Calculated properties

We ran r2SCAN+rVV10 on rhombohedral AlF3(01-12) grown on tetragonal Sr4As2O(001) and found that its work of separation W_sep is 0.63 J m-2, its shortest interatomic distance across the interface is 2.41 angstrom and its interface dipole is 0.67 eV.